Calculated properties

Task: estimate the ωB97M-V//ωB97X-D3(BJ) result for gaseous AlF(OH) (name: fluoro(hydroxo)aluminium).
Answer: Al(3s) character of the hole left by vertical ionisation 57 %, Al(3p) character of the hole left by vertical ionisation 17 %, O(2p) character of the hole left by vertical ionisation 11 %, F(2p) character of the hole left by vertical ionisation 6 %, weight of the vertical-ionisation hole orbital outside the span of the occupied free-atom shells 7 % and RMS radius of the orbital vacated by vertical ionization 1.6 Å

Q: What does ωB97M-V//ωB97X-D3(BJ) give for gaseous AlCl(NH2) (name: amidochloroaluminium)?
A: The Al(3s) character of the hole left by vertical ionisation is 46 %, the Al(3p) character of the hole left by vertical ionisation is 25 %, the Cl(3p) character of the hole left by vertical ionisation is 12 %, the N(2p) character of the hole left by vertical ionisation is 4 %, the weight of the vertical-ionisation hole orbital outside the span of the occupied free-atom shells is 7 % and the RMS radius of the orbital vacated by vertical ionization is 1.7 Å.

Task: estimate the ωB97M-V//ωB97X-D3(BJ) result for gaseous AlCl2(PH3) (name: dichloro(phosphine)aluminium).
Answer: Al(3s) character of the hole left by vertical ionisation 38 %, Al(3p) character of the hole left by vertical ionisation 27 %, Cl(3p) character of the hole left by vertical ionisation 18 %, weight of the vertical-ionisation hole orbital outside the span of the occupied free-atom shells 7 % and RMS radius of the orbital vacated by vertical ionization 2.0 Å

Task: estimate the ωB97M-V//ωB97X-D3(BJ) result for gaseous AlF2 (name: aluminium difluoride).
Answer: Al(3s) character of the hole left by vertical ionisation 62 %, Al(3p) character of the hole left by vertical ionisation 16 %, F(2p) character of the hole left by vertical ionisation 14 %, weight of the vertical-ionisation hole orbital outside the span of the occupied free-atom shells 6 % and RMS radius of the orbital vacated by vertical ionization 1.5 Å

Q: What does ωB97M-V//ωB97X-D3(BJ) give for gaseous AlMe (name: methylaluminium)?
A: The Al(3s) character of the hole left by vertical ionisation is 41 %, the C(2p) character of the hole left by vertical ionisation is 24 %, the Al(3p) character of the hole left by vertical ionisation is 23 %, the C(2s) character of the hole left by vertical ionisation is 4 %, the weight of the vertical-ionisation hole orbital outside the span of the occupied free-atom shells is 5 % and the RMS radius of the orbital vacated by vertical ionization is 1.8 Å.

Task: estimate the ωB97M-V//ωB97X-D3(BJ) result for gaseous AlCl(NEtMe) (name: chloro(ethylmethylamido)aluminium).
Answer: Al(3s) character of the hole left by vertical ionisation 43 %, Al(3p) character of the hole left by vertical ionisation 27 %, Cl(3p) character of the hole left by vertical ionisation 12 %, N(2p) character of the hole left by vertical ionisation 5 %, weight of the vertical-ionisation hole orbital outside the span of the occupied free-atom shells 6 % and RMS radius of the orbital vacated by vertical ionization 1.8 Å

Q: What does ωB97M-V//ωB97X-D3(BJ) give for gaseous Al(acac) (name: (acetylacetonato)aluminium)?
A: The Al(3s) character of the hole left by vertical ionisation is 66 %, the Al(3p) character of the hole left by vertical ionisation is 18 %, the O(2p) character of the hole left by vertical ionisation is 6 % and the RMS radius of the orbital vacated by vertical ionization is 1.7 Å.